DD-PBE0 run on Sr3Al2As4 (C2/c) finished: computed band-gap energy = 1.82 eV